First-principles data

Pca2₁ Hf0.5Zr0.5O2 with 6.25% Co on cation sites, compensated by vacancies on 3.12% of O sites, zero pressure, one Hf15Zr15Co2O62 SQS by DFT-HSE06 (remark: not checked against measurements) -> direction-averaged optical permittivity 4.49
interstitial C at the Σ9 (221)[1-10] STGB in RuAl (CsCl type), 1 solute atom per 0.80 nm² by RPBE (remark: not checked against measurements) -> segregation energy at the most stable site, relative to an interstitial site in bulk RuAl (negative = favourable) -0.87 eV
amorphous InGaZnO_x (In/Ga/Zn molar ratio 5/1/6), metal with the most spin at an O vacancy (charge +1) by LAK on r²SCAN geometries (remark: not checked against measurements; a learned potential made the glass; the isotropic part lacks core polarization; such forms are almost never the stable ones; most sites may ionize in a larger cell) -> isotropic ⁶⁹Ga hyperfine coupling (highest of 5 sites where that is Ga) 2428 MHz, scatter (1σ) of the isotropic ⁶⁹Ga hyperfine coupling (over 5 sites where that is Ga) 735 MHz
H-terminated AlN(0001)-(2×2) with N adatoms, reaction H* → H(g) (desorption of a radical) at a surface N adatom, 1.00 nm² slab cell by r²SCAN+rVV10 -> length of the N-H bond before it breaks 1.01 Å
elementary step cyclo[C(CC)CHCHCHCHCH]* → cyclo[C(CC)CCHCHCHCH]* + H* on the Ru(10-15) surface by harmonic transition-state theory on RPBE//rev-vdW-DF2 -> log10 kf(200 °C) in s⁻¹ 5.4, log10 kf(300 °C) in s⁻¹ 6.7, log10 kf(400 °C) in s⁻¹ 7.7, log10 of the reverse rate constant in s⁻¹ at 300 °C, per site at unit coverages 6.9
Cu-Al compound Cu3Al [Pmmn], jump of one host Al atom into a neighboring Al vacancy, 4.19 Å hop, jump vector (-1, 0, 0) in fractional coordinates, a < b by PBEsol + a wind-force scattering model (remark: the same calculation in r2SCAN missed its lab check) -> wind effective valence times resistivity, K, with the current parallel to the atomic jump (negative sign for a wind force along the electron flow) -25 μΩ cm
gaseous GaClBr2⁺, doublet, cation of: dibromochlorogallium by ωB97X-D3(BJ) -> Ga–Cl distance 2.045 Å, Ga–Br distance (center to ligand) 2.298 Å, bromine–gallium–bromine angle 80 degrees, Br–Ga–Cl angle 140 degrees
amorphous Al2O3 with 7.2 OH per nm², reaction [C4H12NSi]* + Mo(C6H6)2 → [C4H12NSi]Mo(C6H6)* + C6H6 at a full inhibitor layer of bis(dimethylamino)dimethylsilane (bound by SiMe2(NMe2)2 + H* → SiC4H12N* + C2H7N; 1.8 per nm²), less one molecule per cell,, 1.11 nm² cell, gas at 10 Pa by transition-state theory on HSE06-D3(BJ)//r²SCAN+rVV10 (remark: not checked against measurements; an unconfirmed saddle; one patch of a glass that a learned potential made; the slab has a lower form; with estimated vibrations) -> base-10 logarithm of the unimolecular rate constant from the adsorbed state in s⁻¹ at 250 °C -17.6
α-cristobalite SiO2(101) with 4.9 Si-H per nm², band of the bend of SiH bonded to three O (mixed with the motion of the slab's own bonds; 16 modes per cell), lateral cell size 1.6 nm² by r²SCAN+rVV10 (remark: such values missed their lab check in r2SCAN+rVV10) -> ω_harm (intensity-weighted mean) 857 cm-1, harmonic frequency ω of the deuterated analog (D for H) 691 cm-1
wurtzite BeO, phosphorus atom occupying a beryllium lattice site (P_Be), q = +3, n_def = 1 × 10²⁰ cm⁻³, no scattering by free carriers by HSE06 (partly with r²SCAN force constants) + T-matrix and Boltzmann transport (remark: the same calculation in r2SCAN missed its lab check on dopants that give free carriers; the defect's scattering is probably a little low; from a small supercell, whose images affect the defect strongly; the force constants are rough) -> mean phonon-defect scattering rate at 3 THz (force-constant perturbation only) 0.63 ns⁻¹, mean phonon-defect scattering rate at 4 THz (force-constant perturbation only) 2.2 ns⁻¹, mean phonon-defect scattering rate at 6 THz (force-constant perturbation only) 16 ns⁻¹, mean phonon-defect scattering rate at 8 THz (force-constant perturbation only) 130 ns⁻¹, mean phonon-defect scattering rate at 12 THz (force-constant perturbation only) 190 ns⁻¹, mean phonon-defect scattering rate at 16 THz (force-constant perturbation only) 210 ns⁻¹
zb-Al0.75Sc0.25N:B with B on 8.33% of cation sites, zero pressure, one Al32Sc12B4N48 SQS by r²SCAN+rVV10 -> cell volume normalized per cation site 22.01 Å³
Pca2₁ HfO2 with 6.25% Y on cation sites, compensated by vacancies on 1.56% of O sites, (111) thin film under +1% biaxial strain, one quasirandom Hf30Y2O63 supercell by r²SCAN+rVV10 -> mass per unit volume 10.018 g/cm3, effective polar phonon frequency ω_eff 293 cm-1
amorphous In-Zn oxide (In:Zn = 1:1), In atom (bonded to 4 O and 1 H; to 5 O without the defect; 1.84 Å from the defect) at interstitial H (charge -1; as H on metal; nearest metals Zn at 1.7 Å, In at 1.8 Å, In at 3.1 Å, Zn at 3.1 Å and In at 3.3 Å) by DFT-r2SCAN (remark: such values missed their lab check, which had only other elements; a learned potential made the glass; usually not the lowest form at this charge; includes a lasting rearrangement of the glass) -> ¹¹⁵In NMR quadrupolar coupling parameter C_Q 119 MHz, EFG asymmetry parameter η 0.86
tmm adsorbed on Mo(111), tmm: trimethylenemethane by rev-vdW-DF2 -> q_Bader(ads) -0.93 e, ΔΦ upon adsorption (1 adsorbate per 1.2 nm²) -0.24 eV, maximum harmonic vibrational wavenumber of the adsorbate 3037 cm-1
tetragonal BaTiO3(001) film (space group P4mm) between two short-circuited RuO2-terminated SrRuO3(001) electrodes, 17 cation planes thick, ending in BaO, cubic perovskite SrRuO3 strained to fit the film, abrupt single-domain model, with Pb in place of all the outermost cations at its top interface, polarized away from the top interface by LDA on r²SCAN+rVV10 geometries (remark: not checked against measurements; a band edge is near the Fermi level in r2SCAN+rVV10, so carriers may spill into the film; sensitive to spin in the reference capacitor) -> change in conduction band offset at the top electrode relative to the stoichiometric interface -0.12 eV
amorphous In-Ga-Zn oxide (In:Ga:Zn = 2:2:1), Zn atom (bonded to 5 O; 3.27 Å from the defect) at interstitial H (charge -1; as H on metal; nearest metals Ga at 1.6 Å, In at 2.5 Å, Zn at 3.3 Å, Zn at 3.3 Å and In at 3.3 Å) by LAK on r²SCAN geometries (remark: such values missed their lab check; a learned potential made the glass; usually not the lowest form at this charge) -> C_Q (e²qQ/h) of ⁶⁷Zn -17.5 MHz
monoclinic (P21/c) ZrO2 with Se on 6.25% of the anion sites, Zr32O60Se4 supercell, zero stress by DFT-r2SCAN (remark: not checked against measurements) -> direction-averaged optical permittivity 5.58
the reaction HCl* + O* → OH* + Cl* on Si-terminated IrSi(011) (axes b < a < c) by optB88-vdW//rev-vdW-DF2 (remark: the same calculation in rev-vdW-DF2 missed its lab check) -> activation barrier with respect to the separately adsorbed reactants 0.14 eV
one Al atom on free-standing monolayer 1H-MoS2 with one S vacancy in the upper face, at 6% biaxial tension by HSE06+rVV10 on r²SCAN+rVV10 geometries (remark: the same calculation in r2SCAN+rVV10 missed its lab check) -> E_ads at the most favorable site, referenced to the isolated atom, positive for binding 4.06 eV, transition-state energy relative to the isolated atom, for passage through the sheet -2.59 eV, lowest-energy-site energy with respect to an adatom on the pristine monolayer -1.31 eV, energy relative to an adatom on the pristine sheet at the transition state for passing through 0.16 eV
gas-phase dissociative electron attachment e⁻ + MoO2Cl2(OMe2) → MoOCl2(OMe2)⁻ (as loosely held pieces) + O by r²SCAN-D4//ωB97X-D3(BJ) (remark: not checked against measurements) -> thermochemical threshold at 0 K 4.72 eV
H loss from adsorbed cyclopentadienyl to give cyclo[CCHCHCHCH]* and H* on Si-terminated NbSi2(10-12) by harmonic transition-state theory on optB88-vdW//rev-vdW-DF2 (remark: the same calculation in rev-vdW-DF2 missed its lab check on barriers; the surface itself rearranges) -> log10 of the reverse rate constant in s⁻¹ at 300 °C, per site at unit coverages 2.2
the aqueous cleavage of the Si-O bond of Si(OH)2(O⁻)-OSiH3 (a cluster model of SiO2 in an alkali) by OH⁻, 3 further explicit waters, etchant at 1 mol/L, associative path by r²SCAN-D4/SMD//B3LYP-D4 (remark: this method missed its lab check; continuum solvation is poor at so high a charge) -> effective activation Gibbs energy at 25 °C (maximum rise above the lowest preceding minimum, reactants included) 55.9 kJ mol⁻¹, log10 k (Eyring, per bond, k in s⁻¹, 25 °C, 1 M etchant) 3.0
amorphous InGaZnO_x (In/Ga/Zn molar ratio 2/1/1), O atom (bonded to 3 In and 1 Ga; 3.92 Å from the defect) at interstitial H (charge -1; as H on metal; nearest metals Zn at 1.6 Å, Ga at 1.8 Å, In at 3.0 Å, In at 3.2 Å and Zn at 3.3 Å) by DFT-r2SCAN (remark: such values missed their lab check; a learned potential made the glass; usually not the lowest form at this charge) -> ¹⁷O QCC (C_Q) -1.20 MHz, EFG asymmetry parameter η 0.15
Si(111), with one H on each top Si atom, after replacing 7.8 H per nm² by Cl, removal of one surface atom as SiCl2(g), 1.15 nm² cell by RPBE//r²SCAN+rVV10 (remark: not checked against measurements; an upper bound) -> removal energy at the easiest site found, with any ligands taken from the surface 4.12 eV
loss of F⁻ from gaseous TaFCl4⁻ to give TaCl4 by ωB97M-V//ωB97X-D3(BJ) (remark: not checked against measurements) -> ΔE_diss(0 K) 4.58 eV
amorphous InGaZnO_x (In/Ga/Zn molar ratio 1/1/2), O atom (neighbours Zn at 1.88 Å (which has 3 O), Zn at 1.93 Å (5 O), Zn at 1.94 Å (4 O); 3.32 Å from the defect) at an O vacancy (charge 0; the missing O was bonded to 2 In and 2 Zn; nearest metals Zn at 1.7 Å, In at 2.0 Å, In at 2.1 Å, Zn at 2.4 Å and In at 3.2 Å) by DFT-r2SCAN (remark: not checked against measurements; a learned potential made the glass; with the core hole its sign may differ) -> initial-state O 1s core-level binding energy shift relative to the O average in the defect-free film -0.95 eV, change in the atom's initial-state O 1s binding energy on introducing the defect -0.95 eV
(001) SrTiO3/BaTiO3 perovskite SL, 1 and 1 cation planes in turn, stress-free, space group Cm by r²SCAN+rVV10 (remark: not checked against measurements) -> largest oxygen shift from the ideal position 0.07 Å
transition state of the gas-phase abstraction Ni(tmeda)Cl2 + H → Ni(CH3N(CH3)CH2CHN(CH3)CH3)Cl2 + H2, doublet path; tmeda: tetramethylethylenediamine by ωB97X-D3(BJ) (remark: spin-contaminated) -> imaginary frequency ν‡ (absolute value) 952 cm-1, d(Ni–H) of the additional bond between the reactants 1.77 Å, Mayer bond order (MBO) of the additional Ni–H bond linking the reactants 0.22, sum of Hirshfeld atomic charges Σq over the fragment from reactant 1 -0.01 e, net spin population on the first reactant fragment 1.01
pristine TiN(100), ordered monolayer of the phosphonic acid C10H6F17O3P (R-PO(OH)2 → RPO3H* + ½ H2, R = 1H,1H,2H,2H-perfluorodecyl), Γ = 3.2 molecules nm⁻², 2/cell by optB88-vdW on rev-vdW-DF2 geometries (remark: this kind of calculation missed its lab check; such changes were mostly too negative; noisy by about 0.05 eV) -> WF shift vs. uncoated substrate 1.63 eV
reaction MoO2Br2* + SiH3* → MoO2Br* + SiH3Br* on the Si-terminated tetragonal MoSi2(112) surface by rev-vdW-DF2 (remark: this method puts whole depositions too far uphill; the surface itself rearranges) -> reaction energy for separately adsorbed reactants and products 0.14 eV
polar orthorhombic (Pca21) HfO2, (001) film at +2% biaxial strain, lowest unconstrained path found for polarization reversal in 32 formula units by DFT (LDA) (remark: not checked against measurements; the path passes a structure below both polar states; its saddle is one of uniform reversal) -> ferroelectric switching barrier 43.5 meV per formula unit
4H-SiC, selenium atom occupying a carbon lattice site (Se_C), at the 2b Wyckoff position, CN = 4 (Si), d_avg = 1.88 Å, growth conditions most favourable for incorporation, Δμ(Se) = -0.77 eV, Δμ(C) = -0.59 eV, zero = pure element by r²SCAN with HSE06 band edges (remark: not converged with the cell's size; not checked against measurements) -> energy of formation for net charge +2 with the electron chemical potential at the VBM 0.50 eV, formation energy for EF in the middle of the band gap 3.64 eV